Calculated properties

At the PBEsol+D3 level, the (001) surface of monoclinic NaSbS2 (space group C2/c) (5.7 Å film) (remark: doubtful: it includes the strain energy of another functional's geometry) shows a surface energy of 0.4 J/m2. At the r²SCAN+SOC level, a (101)-oriented tetragonal Mo4Ta5Hf surface (space group P4/mmm, #123) (9.5 Å film) (remark: doubtful: it includes the strain energy of another functional's geometry) shows a surface energy of 3.0 J/m2. According to DFT (PBEsol), a (10-11)-oriented rhombohedral Bi6In12Ag surface (space group R-3, #148) (16.2 Å film) (remark: doubtful: the cells may differ in a second way, such as a distortion that only some of them made, so their differences needn't come from the stated change) has a surface energy of 0.4 J/m2. At the PET-OMat-S (machine-learned potential) level, a (010)-oriented orthorhombic Co3Si surface (space group Cmcm, #63) (7.3 Å film) shows a surface energy of 2.4 J/m2. At the HISS level, the (100) surface of Pd8SbSe2 (space group C2/m) (7.0 Å film) (remark: doubtful: it includes the strain energy of another functional's geometry) shows a surface energy of 0.5 J/m2. At the DFT (r2SCAN) level, a (101)-oriented tetragonal RhW surface (space group P4/mmm, #123) (8.9 Å film) shows a surface energy of 2.8 J/m2. At the DFT (r2SCAN) level, a (10-10)-oriented rhombohedral Ga4CuPt2Ba surface (space group R-3m, #166) (3.7 Å film) shows a surface energy of 1.0 J/m2. According to DFT (r2SCAN), a (110)-oriented tetragonal Zn3WZr4 surface (space group P4/mmm, #123) (7.1 Å film) has a surface energy of 1.9 J/m2. At the DFT (PBEsol) level, a (11-20)-oriented hexagonal SnIn2Ni6Sb surface (space group P-6m2, #187) (8.3 Å film) shows a surface energy of 1.3 J/m2. According to DFT (PBEsol), a (100)-oriented tetragonal Sn2Sc2Mg surface (space group P4/mbm, #127) (7.4 Å film) has a surface energy of 1.2 J/m2. At the GAM level, a (100)-oriented tetragonal Al4GaP2As3 surface (space group I-4m2, #119) (5.9 Å film) (remark: doubtful: it includes the strain energy of another functional's geometry) shows a surface energy of 0.7 J/m2. At the hybrid DFT (HSE06) level, a (110)-oriented tetragonal PdCoLaP2 surface (space group P4/nmm, #129) (8.2 Å film) (remark: doubtful: it includes the strain energy of another functional's geometry) shows a surface energy of 1.4 J/m2. According to r²SCAN+D3(BJ), a (11-20)-oriented rhombohedral Al4GaAsSb4 surface (space group R3m, #160) (8.6 Å film) (remark: doubtful: it includes the strain energy of another functional's geometry) has a surface energy of 0.7 J/m2. According to r²SCAN+rVV10, the (11-20) surface of HgZn3S4 (space group P3m1) (7.7 Å film) (remark: doubtful: it includes the strain energy of another functional's geometry) has a surface energy of 0.5 J/m2. At the HSEsol+SOC level, a (001)-oriented triclinic KGeTe3 surface (space group P-1, #2) (6.5 Å film) (remark: doubtful: it includes the strain energy of another functional's geometry) shows a surface energy of 0.3 J/m2. At the HISS level, a (110)-oriented tetragonal Ga2PBi surface (space group I-42d, #122) (8.3 Å film) (remark: doubtful: it includes the strain energy of another functional's geometry) shows a surface energy of 0.6 J/m2. According to DFT (LDA), a (311)-oriented L12 Rh3Nb surface (3.5 Å film) (remark: doubtful: it includes the strain energy of another functional's geometry) has a surface energy of 3.4 J/m2. At the SevenNet-l3i5+D3(BJ) (machine-learned potential) level, a (001)-oriented monoclinic Y2MgF8 surface (space group C2/m, #12) (12.9 Å film) shows a surface energy of 0.8 J/m2. According to DFT (r2SCAN), the (10-10) surface of MgSc2Pd3 (space group P-3m1) (4.0 Å film) has a surface energy of 1.4 J/m2. At the DFT (r2SCAN) level, a (0001)-oriented rhombohedral Ni3Se2 surface (space group R32, #155) (19.0 Å film) shows a surface energy of 1.3 J/m2. At the hybrid DFT (HSE06) level, a (101)-oriented tetragonal AlTa2 surface (space group I4/mcm, #140) (5.9 Å film) (remark: doubtful: it includes the strain energy of another functional's geometry) shows a surface energy of 2.6 J/m2. At the HSE03+SOC level, the (101) surface of Mg3Au2In (space group P4/mmm) (12.5 Å film) (remark: doubtful: it includes the strain energy of another functional's geometry) shows a surface energy of 0.9 J/m2. According to DFT (PBEsol), a (101)-oriented tetragonal Sn2AlNb5 surface (space group I4/mcm, #140) (11.6 Å film) has a surface energy of 2.1 J/m2. According to r²SCAN+D3(BJ)+SOC, a (110)-oriented orthorhombic SnTi3 surface (5.0 Å film) (remark: doubtful: it includes the strain energy of another functional's geometry) has a surface energy of 2.0 J/m2.